r²SCAN+rVV10 predicts that one O atom on free-standing monolayer 1H-MoS2 with O in place of one S of the upper face (remark: r2SCAN+rVV10 missed the one such barrier measured; bonds of the sheet break open; the atom probably desorbs more easily than it passes; changing places with one of the sheet's atoms may be far easier) has a barrier to pass through the sheet from where it lands (from above) of 3.55 eV and a barrier to pass through the sheet from where it lands (from below) of 3.59 eV. HSE06 predicts that half-Heusler MgNiSb (remark: not checked against measurements) has a ρ₀λ product (constant mean free path approximation) of 10.4 ×10⁻¹⁶ Ω m². r²SCAN+rVV10 predicts that an inhibitor layer of acetone (bound by acetone → C3H5O* + ½ H2) on clean Cu(111) surface (1.48 nm² supercell) (remark: this method missed its lab check on layers' densities and losses) has a ΔE_rxn per added molecule, 0 → 0.7 nm⁻² of -0.28 eV, a ΔE_rxn per added molecule, 0.7 → 1.3 nm⁻² of -0.24 eV, a ΔE_rxn per added molecule, 1.3 → 2 nm⁻² of -0.24 eV, a ΔE_rxn per added molecule, 2 → 2.7 nm⁻² of -0.20 eV, a ΔE_rxn per added molecule, 2.7 → 3.4 nm⁻² of -0.20 eV and a ΔE_rxn per added molecule, 3.4 → 4 nm⁻² of -0.07 eV. r²SCAN-D4//ωB97X-D3(BJ) gives gaseous SiBr(OMe) (name: bromo(methoxo)silicon) (remark: not checked against measurements) a VIE of 9.28 eV, an IE_ad of 8.71 eV, a vertical electron affinity EA_v of 0.37 eV, an adiabatic electron affinity EA_ad of 0.75 eV and an anion VDE of 1.20 eV. ωB97M-V/SMD//B3LYP-D4 gives the third transition state in the aqueous cleavage of the Si-O bond of Si(OSiH3)2(OCH3)-OSiH3 (a cluster model of SiO2) by water (helped by H3PO4) (3 further explicit waters, etchant at 1 mol/L, associative path; at this point: H transfer) a bond order (Wiberg) of the Si–O linkage to the departing fragment of 0.72, an IAO-derived charge of the silicon center of 1.88 e and an IAO partial charge of the leaving oxygen atom of -1.01 e. B2GP-PLYP-D3(BJ)//ωB97X-D3(BJ) gives the gas-phase dissociation InMe → In + CH3 (remark: not checked against measurements) a bond dissociation energy at 0 K of 2.17 eV. r²SCAN+rVV10 gives antipolar orthorhombic (Pbca) HfO2 with Lu on 6.25% of the cation sites and Ta on 6.25% of the cation sites (stress-free, one quasi-random Hf28Lu2Ta2O64 cell) an effective coordination number of lutetium of 6.8, a mean Lu bond length of 2.227 Å, an effective coordination number of hafnium of 6.8, a mean Hf bond length of 2.133 Å, an effective coordination number of tantalum of 6.8 and a mean Ta bond length of 2.052 Å. HISS predicts that the point defect O(i) in monoclinic HfO2 (space group No. 14) (net spin moment: 0 μB for charge +2, 1 μB for charge +1) (remark: a lower electronic state was found; such values missed their lab check) has a photon energy of vertical emission on electron capture at charge +2, if radiative of 0.59 eV. ωB97M-V//ωB97X-D3(BJ) gives WO2Br⁺ → WO2⁺ + Br (gas phase) (remark: not checked against measurements) a dissociation energy (T = 0 K) of 3.50 eV. LC-ωPBE-D3(BJ)/SMD//B3LYP-D4 predicts that In–P oxidation by H2O2(aq) in InP modeled as the In(OH)2(H2O)-PH2 cluster (1 M etchant, +3 explicit H2O, multi-step oxidation) (remark: this method missed its lab check; the change with temperature is unreliable; the metal has fewer neighbors than in many solids, so may react far more easily than its film; the metal may hold too few waters; ωB97M-V's barriers on metals are below measured ones) has a log10(k_Eyring/s⁻¹) per bond at 80 °C with 1 mol/L etchant of -8.3. r²SCAN on r²SCAN+rVV10 geometries gives a surface Al atom (bonded to 6 Al, and to N of the adsorbate; 0.7 Å above the adsorbate-free surface's top heavy atom) beside intact adsorbed SiMe3(NMe2) on clean Al(111) surface (coverage 0.91 × 10¹⁴ cm⁻²) a Bader charge on Al in the ground state of 0.49 e and a Bader charge on Al in the core-hole state, including the charge of the hole of -0.54 e. RPBE at r²SCAN's lattice gives C on O's site next to Mg on Hf's site in HfZrO4 (space group Pc) (polar orthorhombic phase, Hf and Zr in alternate (001) planes, charge +2, at a 3-fold site of O, C1 symmetry) a ⟨d(C–O)⟩ over 2 O neighbors of the defect C of 1.320 Å. r²SCAN ΔSCF on r²SCAN+rVV10 geometries gives a surface Si atom (bonded to 3 Co and 3 Si, and to O of the adsorbate; 0.1 Å below the adsorbate-free surface's top heavy atom) beside reacted acetic acid (split into C2H3O (on Co and Si) and OH (on Si)) on clean CoSi2(111) with the surface stacking sequence Si/Co/Si (coverage 0.91 × 10¹⁴ cm⁻²) (remark: its lab check passed, but had no case like this; other products may be lower) a BE(Si 2p3/2) relative to the Fermi edge with single-line experimental calibration of 99.73 eV, an EB(Si 2p3/2) − EB(substrate Si 2p3/2) of 0.34 eV, an initial-state Si 2p3/2 chemical shift referenced to the substrate signal of 0.28 eV and a final-state (screening) contribution to the Si 2p3/2 binding energy shift from the substrate line of 0.06 eV. harmonic transition-state theory on optB88-vdW//rev-vdW-DF2 gives the bond-breaking step that turns adsorbed AlH(CH3)2F into adsorbed AlH(CH3)2 plus fluorine adatom on Al/Rh-terminated RhAl(110) (remark: the same calculation in rev-vdW-DF2 missed its lab check on barriers; a pose with a barely broken bond is lower) a log₁₀ of the forward rate constant kf (s⁻¹) at 200 °C of 4.7, a log₁₀ of the forward rate constant kf (s⁻¹) at 300 °C of 6.2 and a log₁₀ of the forward rate constant kf (s⁻¹) at 400 °C of 7.2. r²SCAN + T-matrix and Boltzmann transport gives Bi on Si's site in zinc-blende GeSi (space group F-43m) (ordered model, charge +1, no free-carrier scattering, 1e20 defects/cm³) (remark: this method missed its lab check on dopants that give free carriers; the real, disordered material conducts heat much less well) a κL reduction at room temperature of 70 % and an additional thermal resistivity at room temperature of 18 m K/kW. HSE06 predicts that the point defect O(i) in tetragonal rutile SnO2 (charge +1, spin 1/2, about C1 symmetry, nucleus: O with 1 O at 1.31 Å and 2 Sn at 2.09 to 2.34 Å, part of the defect and with the most spin, mean of 2 alike) (remark: the sign means little, as η is near 1) has a ¹⁷O NQCC of -13.5 MHz and a quadrupole asymmetry parameter of 0.91. scalar-relativistic r²SCAN predicts that the S + Lu system (two neutral atoms in free space) (lowest electronic state found, interaction energy divided by the bare nuclear Coulomb repulsion) (remark: not checked against measurements) has a ratio of the interatomic potential to the unscreened nuclear Coulomb repulsion at 0.6 Å of 0.0314, a ratio of the interatomic potential to the unscreened nuclear Coulomb repulsion at 0.7 Å of 0.0214, a ratio of the interatomic potential to the unscreened nuclear Coulomb repulsion at 0.8 Å of 0.0151, a ratio of the interatomic potential to the unscreened nuclear Coulomb repulsion at 0.9 Å of 0.0106, a ratio of the interatomic potential to the unscreened nuclear Coulomb repulsion at 1 Å of 0.00737 and a ratio of the interatomic potential to the unscreened nuclear Coulomb repulsion at 1.1 Å of 0.00512. r2SCAN gives Al at the [1-10]-tilt Σ3 (111) symmetric grain boundary in bcc Mo (substitutional solute on the Mo site, 1.45 atoms nm⁻²) a minimum Al-Mo distance of 2.80 Å, a Bader charge on the aluminum solute of 0.89 e and an extra boundary-normal displacement of the grains compared with the clean boundary (positive = expansion) of 0.00 Å. RPBE gives the Σ5(430)/(100)[001] asymmetric tilt GB in fcc Rh (remark: not checked against measurements) a W_sep (work of separation) of 2.95 J m⁻². r²SCAN ΔSCF gives the C(O)-Ge(Zr) complex in monoclinic ZrO2 (charge +2, on the O site with 3 Zr at 2.05 to 2.16 Å, atom: Ge with 3 O at 1.90 to 2.27 Å and 1 C at 1.94 Å, part of the defect) (remark: such values missed their lab check) a Ge 2p core-level binding energy shift relative to substitutional Ge on the Zr site in charge state 0 of -0.85 eV, an initial-state contribution to the Ge 2p core-level shift relative to substitutional Ge on the Zr site in charge state 0 of -0.44 eV and a final-state contribution to the Ge 2p core-level shift relative to Ge on the Zr site in charge state 0 of -0.41 eV. r²SCAN+rVV10//rev-vdW-DF2 gives Al(N(CH3)2)2Br* on Al-terminated Al3Ta(110) (remark: the same calculation in rev-vdW-DF2 missed its lab check) a binding energy to the surface (negative if bound) of -3.35 eV and an E_f [Al(s)/HBr(g)/CH4(g)/NH3(g)/H2(g) references] of -0.71 eV. r²SCAN-D4//ωB97X-D3(BJ) gives the gas-phase dissociative electron attachment e⁻ + triaz → CH3CHNNNCH(CH3)2⁻ + CH3 (parent molecule: the neutral radical of the 1,3-diisopropyltriazenido ligand) (remark: not checked against measurements) a thermodynamic threshold (T = 0 K) of 0.91 eV. r2SCAN gives the 24 Zn atoms in indium zinc oxide (amorphous, 2 In per 1 Zn) (melt-quench model no. 2, without defects) (remark: such values missed their lab check; a learned potential made the glass) a mean absolute C_Q(⁶⁷Zn) (all sites) of 19.6 MHz, a mean abs(C_Q) of ⁶⁷Zn (21 sites, Zn–O CN = 4) of 21.0 MHz and a mean abs(C_Q) of ⁶⁷Zn (3 sites, Zn–O CN = 5) of 10.1 MHz. r2SCAN gives nickel silicide (NiSi) (space group No. 62) (MnP-type phase, cell edges b < a < c, stretched along [011] with zero transverse and shear stresses) (remark: this method missed its lab check; the structure may change to another form before the highest stress; the functionals may not fail in the same way; not well converged with the k-mesh, so an early peak may not be real; the crystal gives way abruptly) a tensile σ_ideal (first true-stress peak) of 17.3 GPa.